Calculated properties

crystal, symmetry, case, theory, result
orthorhombic TlAlSiO4, "Pnma, #62", H_{i}, HSE, transition level above valence band (+1/-1) 4.10 eV; transition level below conduction band (+1/-1) 0.72 eV
monoclinic Zn3Se2S, "Cc, #9", "v_{S}, in the growth that favours it most", r2SCAN with HSE06 band edges, formation energy with Fermi level in mid gap 2.08 eV